Calculated properties

Formula  Space group  System  Method  Remark  Substitution energy [eV]
Mg2AgAlTe4  I-42m  Cd substituting for Al, 1 in 5  PET-OMat-S (machine-learned potential)  -  0.43
rhombohedral In₆PAs₅  R3, #146  tin dopant on an arsenic site (Sn(As)) (site 2 of 3), sublattice concentration 1/20  MACE-MPA-0 (machine-learned potential)  -  0.92
infinite-layer CaCuO₂  -  nitrogen dopant on an oxygen site (N(O)), sublattice concentration 1/16  SevenNet-l3i5 (machine-learned potential)  -  4.01
monoclinic niobium tetratelluride (NbTe₄)  C2/c, #15  bismuth dopant on a niobium site (Bi(Nb)), sublattice concentration 1/6  hybrid DFT (HSE06)  doubtful: it includes the strain energy of another functional's geometry  2.71
orthorhombic NbAu₂  Cmcm, #63  copper dopant on a gold site (Cu(Au)), sublattice concentration 1/24  DFT (r2SCAN)  -  0.45
tetragonal MgYPd₂  P4/mmm, #123  silver dopant on a magnesium site (Ag(Mg)), sublattice concentration 1/8  DFT (r2SCAN)  -  0.73
rock-salt hafnium nitride  Fm3̄m, #225  nickel dopant on a hafnium site (Ni(Hf)), sublattice concentration 1/16  DFT-PBEsol  -  3.46
monoclinic arsenic trioxide (As₂O₃)  C2, #5  lead dopant on an arsenic site (Pb(As)), sublattice concentration 1/12  r²SCAN+D3(BJ)  -  1.46
triclinic Pb₇SSe₂Te₄  P1, #1  bismuth dopant on a tellurium site (Bi(Te)) (site 4 of 4), sublattice concentration 1/8  DFT-PBEsol  -  1.46
monoclinic Ga₅Al₃As₂Sb₆  Pm, #6  germanium dopant on an arsenic site (Ge(As)) (next to 2 Al and 2 Ga), sublattice concentration 1/4  DFT (r2SCAN)  -  1.24
NiAs-type TiSe  P63/mmc  Cd substituting for Ti, 1 in 18  DFT-PBEsol  -  3.16
tetragonal Ga₂Se₂Te  I4₁md, #109  antimony dopant on a selenium site (Sb(Se)), sublattice concentration 1/12  hybrid DFT (HSE06)  -  2.06
tetragonal HfTaV₂Ge₂  P4mm, #99  titanium dopant on a hafnium site (Ti(Hf)), sublattice concentration 1/4  r²SCAN+D3(BJ)-ATM  -  0.17
hexagonal Ti₄NiGaN₂  P6̄m2, #187  cadmium dopant on a gallium site (Cd(Ga)), sublattice concentration 1/4  hybrid DFT (HSE06)  -  1.49
rhombohedral KScTl₂I₆  R3, #146  tellurium dopant on an iodine site (Te(I)) (site 1 of 2), sublattice concentration 1/18  hybrid DFT (HSE06)  -  1.93
rhombohedral SrLaAsSe  R3m, #160  phosphorus dopant on a selenium site (P(Se)), sublattice concentration 1/7  PET-OMat-S (machine-learned potential)  -  2.12
MgHg3Se2Te2  Cmm2  S substituting for Se, 1 in 8  DFT-PBEsol  -  -0.02
monoclinic Y₃Sc₂InN₆  C2, #5  calcium dopant on an yttrium site (Ca(Y)) (site 1 of 3), sublattice concentration 1/9  DFT (r2SCAN)  -  2.84
alpha-V2O5  Pmmn  Ir substituting for V, 1 in 8  hybrid DFT (HSE06)  -  7.33
orthorhombic Ba₂TiRuO₆  Cmmm, #65  potassium dopant on a barium site (K(Ba)), sublattice concentration 1/6  hybrid DFT (HSE06)  doubtful: it includes the strain energy of another functional's geometry  3.23
As2SSe2  C2/m  I substituting for Se (3-fold site), 1 in 12  HSE06+D3(BJ)  doubtful: it includes the strain energy of another functional's geometry  0.34
lithium niobate-type magnesium titanate  -  arsenic dopant on a titanium site (As(Ti)), sublattice concentration 1/8  hybrid DFT (HSE06)  doubtful: it includes the strain energy of another functional's geometry  7.29
cubic Mo₃Zn₂N  P4₁32, #213  phosphorus dopant on a nitrogen site (P(N)), sublattice concentration 1/4  hybrid DFT (HSE06)  doubtful: it includes the strain energy of another functional's geometry  0.95
tetragonal CaPtZnAl₂  I4mm, #107  gold dopant on a zinc site (Au(Zn)), sublattice concentration 1/9  optPBE-vdW  doubtful: it includes the strain energy of another functional's geometry  -0.87
tetragonal ruthenium dioxide (RuO₂)  P4₂/mnm, #136  fluorine dopant on an oxygen site (F(O)), sublattice concentration 1/16  TPSS  doubtful: it includes the strain energy of another functional's geometry  -0.50
hexagonal PdAu₆Sn  P6̄m2, #187  antimony dopant on a tin site (Sb(Sn)), sublattice concentration 1/6  r²SCAN+rVV10  -  0.52
monoclinic In₂Al₃As₂Sb₃  Cm, #8  silicon dopant on an arsenic site (Si(As)) (next to 1 Al and 3 In), sublattice concentration 1/6  hybrid DFT (HSE06)  doubtful: it includes the strain energy of another functional's geometry  2.04
K4Na2AsBi  P-6m2  Sn substituting for Bi, 1 in 4  DFT-PBEsol  -  1.30
Mo₂SSe₂Te  -  oxygen dopant on a sulfur site (O(S)) in a sheet, sublattice concentration 1/6  DFT (r2SCAN)  -  -1.11
orthorhombic CaGe₂O₅  -  copper dopant on a germanium site (Cu(Ge)) (5-fold site), sublattice concentration 1/8  DFT-PBEsol  -  5.04
Zr4Ru7Si6  Im-3m  Hf substituting for Zr, 1 in 8  hybrid DFT (HSE06)  doubtful: it includes the strain energy of another functional's geometry  0.07
ZrIrSn  P-62c  Ga substituting for Sn, 1 in 12  SevenNet-0 (machine-learned potential)  -  -0.32